Simulation summary

Formula  Space group  System  experiment  Functional  Result
NiMgN2Cl2  Amm2  -  -  rev-vdW-DF2  density 3.206 g/cm³; mean distance to the nearest neighbour 2.011 Å; lattice constant a 3.419 Å; lattice constant b 3.352 Å; lattice constant c 16.44 Å; mean distance from the Mg site to its 2 nearest neighbours 2.084 Å
boron arsenide  Fmm2, #42  -  BAs (F-43m): density 5.22 g/cm³  rVV10  density 3.664 g/cm³; mean distance to the nearest neighbour 1.964 Å; lattice constant a 3.408 Å; lattice constant b 7.745 Å; lattice constant c 5.888 Å; mean distance from the As site to its 3 nearest neighbours 1.965 Å
titanium nitride  -  ε$_{biax}$ = +0.75% in the (001) plane  unstrained TiN (cubic, Fm-3m): density 5.44 g/cm³ (theoretical (X-ray) density)  PBEsol  density 5.458 g/cm³; mean distance to the nearest neighbour 2.096 Å; shortest distance from Ti to its first shell of neighbours 2.096 Å; longest distance from Ti to its first shell of neighbours 2.119 Å; strain normal to the (001) plane -0.330 %
rock salt mercury telluride  Fm-3m, #225  -  HgTe (zincblende, F-43m): density 8.21 g/cm³  PBEsol  density 10.10 g/cm³; mean distance to the nearest neighbour 2.999 Å; lattice constant a 5.998 Å; mean distance from the Hg site to its 6 nearest neighbours 2.999 Å
AlGaN$_{2}$  Pmma, #51  -  -  rev-vdW-DF2  density 3.331 g/cm³; mean distance to the nearest neighbour 1.814 Å; lattice constant a 7.167 Å; lattice constant b 3.151 Å; lattice constant c 5.506 Å; mean distance from the Ga site to its 3 nearest neighbours 1.850 Å
HgCdSe$_{2}$  P3m1, #156  -  -  PBEsol  density 6.823 g/cm³; mean distance to the nearest neighbour 2.647 Å; lattice constant a 4.329 Å; lattice constant c 7.062 Å; mean distance from the Cd site to its 4 nearest neighbours 2.643 Å
NbZrO$_{4}$  P-4m2, #115  -  -  PBEsol  density 6.473 g/cm³; lattice constant a 3.550 Å; lattice constant c 5.051 Å
In$_{6}$AlBN$_{8}$  P-42m, #111  -  -  PBEsol  density 6.585 g/cm³; mean distance to the nearest neighbour 1.918 Å; lattice constant a 4.726 Å; lattice constant c 9.470 Å; mean distance from the Al site to its 4 nearest neighbours 1.918 Å
BAl$_{6}$PAs$_{6}$  Imm2, #44  -  -  PBE  density 3.567 g/cm³; mean distance to the nearest neighbour 2.399 Å; lattice constant a 3.924 Å; lattice constant b 3.924 Å; lattice constant c 39.49 Å; mean distance from the B site to its 4 nearest neighbours 2.262 Å
Mo$_{6}$IrAu  Pm-3, #200  ε$_{biax}$ = +1% in the (110) plane  -  PBE  density 12.55 g/cm³; mean distance to the nearest neighbour 2.541 Å; longest distance from Au to its first shell of neighbours 2.842 Å; strain normal to the (110) plane -1.175 %
indium phosphide  -  ε$_{biax}$ = +0.5% in the (001) plane  unstrained InP (zincblende, F-43m): density 4.78 g/cm³  PBE  density 4.550 g/cm³; mean distance to the nearest neighbour 2.585 Å; shortest distance from P to its first shell of neighbours 2.585 Å; longest distance from P to its first shell of neighbours 2.585 Å; strain normal to the (001) plane -0.528 %
H$_{4}$CaMgO$_{4}$  C2/m, #12  -  -  PBE+D3(BJ)  density 2.372 g/cm³; mean distance to the nearest neighbour 1.222 Å; lattice constant a 10.98 Å; lattice constant b 3.355 Å; lattice constant c 5.876 Å; β of the conventional cell 121.1 °
LiBiZr$_{2}$O$_{6}$  P4/mmm, #123  -  -  PBE  density 5.834 g/cm³; mean distance to the nearest neighbour 2.224 Å; lattice constant a 4.111 Å; lattice constant c 8.328 Å; mean distance from the Li site to its 12 nearest neighbours 3.044 Å
barium yttrium tantalate  P4/mmm, #123  -  -  PBEsol  density 7.122 g/cm³; mean distance to the nearest neighbour 2.206 Å; lattice constant a 5.955 Å; lattice constant c 4.212 Å; mean distance from the Ta site to its 6 nearest neighbours 2.006 Å
CoAg  Cmmm  -  -  PBEsol  density 10.14 g/cm³; mean distance to the nearest neighbour 2.514 Å; lattice constant a 5.463 Å; lattice constant b 14.87 Å; lattice constant c 2.691 Å; mean distance from the Ag site to its 12 nearest neighbours 2.747 Å
FeInAsS  P4/nmm  -  -  PBE  density 5.786 g/cm³; mean distance to the nearest neighbour 2.595 Å; lattice constant a 4.997 Å; lattice constant c 6.382 Å; mean distance from the In site to its 4 nearest neighbours 2.658 Å
SbTaS4  P3m1  -  -  PBE+D3(BJ)  density 5.722 g/cm³; mean distance to the nearest neighbour 2.546 Å; lattice constant a 3.494 Å; lattice constant c 11.83 Å; mean distance from the Ta site to its 6 nearest neighbours 2.497 Å
Sr$_{6}$SnGeO$_{2}$  Pmma, #51  ordering with Pmma symmetry, 67% of pairs unlike  -  PBEsol  density 4.818 g/cm³; mean distance to the nearest neighbour 2.694 Å; lattice constant a 10.09 Å; lattice constant b 7.144 Å; lattice constant c 7.164 Å
CdZnSe2  P3m1  -  -  PBE  density 5.230 g/cm³; mean distance to the nearest neighbour 2.538 Å; lattice constant a 4.207 Å; lattice constant c 6.954 Å; shortest distance from Cd to another atom 2.642 Å
Ga$_{3}$PAs$_{2}$  P3m1, #156  ordering with P3m1 symmetry, 33% of pairs unlike  -  PBEsol  density 4.958 g/cm³; mean distance to the nearest neighbour 2.401 Å; lattice constant a 3.936 Å; lattice constant c 19.47 Å
Bi$_{2}$RuAlO$_{6}$  R-3, #148  -  -  PBEsol  density 9.294 g/cm³; mean distance to the nearest neighbour 2.020 Å; lattice constant a 5.590 Å; lattice constant c 12.71 Å; mean distance from the Ru site to its 6 nearest neighbours 2.050 Å
RbHgBr$_{3}$  Pm-3m, #221  -  -  PBE  density 4.842 g/cm³; mean distance to the nearest neighbour 3.059 Å; lattice constant a 5.649 Å; mean distance from the Hg site to its 6 nearest neighbours 2.825 Å
ZrWN$_{2}$  R-3m, #166  -  -  PBE  density 11.34 g/cm³; mean distance to the nearest neighbour 2.216 Å; lattice constant a 3.186 Å; lattice constant c 15.14 Å; mean distance from the Zr site to its 6 nearest neighbours 2.261 Å
Hg$_{2}$Zn$_{5}$STe$_{6}$  R3m, #160  -  -  PBE  density 6.003 g/cm³; mean distance to the nearest neighbour 2.651 Å; lattice constant a 4.394 Å; lattice constant c 75.71 Å; mean distance from the Hg site to its 4 nearest neighbours 2.817 Å
MgCdCuO3  P3m1  -  -  PBEsol  density 5.290 g/cm³; mean distance to the nearest neighbour 2.013 Å; lattice constant a 3.340 Å; lattice constant c 16.13 Å; mean distance from the Cu site to its 4 nearest neighbours 1.976 Å
InAlN2  I-42d  -  -  PBE  density 5.403 g/cm³; mean distance to the nearest neighbour 1.982 Å; lattice constant a 4.742 Å; lattice constant c 9.285 Å; shortest distance from In to another atom 2.178 Å
MgCdCu$_{4}$O$_{6}$  Cm, #8  -  -  PBE  density 5.351 g/cm³; mean distance to the nearest neighbour 1.981 Å; lattice constant a 5.642 Å; lattice constant b 9.906 Å; lattice constant c 5.407 Å; β of the conventional cell 90.64 °
SnHfSe$_{4}$  Cmmm, #65  -  -  PBE  density 6.172 g/cm³; mean distance to the nearest neighbour 2.667 Å; lattice constant a 9.004 Å; lattice constant b 9.206 Å; lattice constant c 3.980 Å; mean distance from the Hf site to its 6 nearest neighbours 2.668 Å
NiSi2  Fm-3m  -  density 4.84 g/cm³ (C1 (CaF2 type)), a = 5.395 Å (fluorite)  PBE  density 4.731 g/cm³; mean distance to the nearest neighbour 2.357 Å; lattice constant a 5.443 Å; mean distance from the Ni site to its 8 nearest neighbours 2.357 Å
Cs$_{2}$Ga$_{2}$SO$_{3}$  R-3m, #166  -  -  PBE  density 4.393 g/cm³; mean distance to the nearest neighbour 2.326 Å; lattice constant a 6.041 Å; lattice constant c 17.41 Å; mean distance from the Ga site to its 3 nearest neighbours 1.823 Å
HfTiSi$_{2}$O$_{8}$  I-4m2, #119  -  -  PBE  density 5.424 g/cm³; mean distance to the nearest neighbour 1.707 Å; lattice constant a 6.495 Å; lattice constant c 5.958 Å; mean distance from the Ti site to its 8 nearest neighbours 2.135 Å
Mn$_{3}$Co$_{2}$PtGe$_{6}$  Cmmm, #65  -  -  PBEsol  density 8.643 g/cm³; mean distance to the nearest neighbour 2.458 Å; lattice constant a 5.074 Å; lattice constant b 8.727 Å; lattice constant c 7.928 Å; mean distance from the Pt site to its 10 nearest neighbours 2.532 Å